| compound | symmetry | functional | result |
|---|---|---|---|
| Ga₂PtCoTe₆ | P2/m | r2SCAN+rVV10 | net magnetization 0.00 μB per atom |
| ZrZn₂S₄ | Cm | r2SCAN+rVV10 | net magnetization 0.00 μB per atom |
| InPt₃As₅ | Iba2 | r2SCAN+rVV10 | average volume per atom 18.5 Å³ per atom |
| TiCs₄F₁₀ | C2 | DFT (r2SCAN) | ΔE_f -2.88 eV per atom |
| CoMn₂Ge | Cm | DFT (r2SCAN) | ΔE_f -0.07 eV per atom |
| IrRhPtBiO₆ | C2 | DFT (r2SCAN) | density ρ 9.37 g/cm^3; E_hull (compound itself excluded from the hull) 299 meV/atom; cohesive energy 4.43 eV per atom |
| InMnYO₅ | P4/nmm | r2SCAN+U | density ρ 5.89 g/cm^3; E_hull (compound itself excluded from the hull) 299 meV/atom |
| CdPt | P4/mmm | DFT (r2SCAN) | bulk modulus 159 GPa |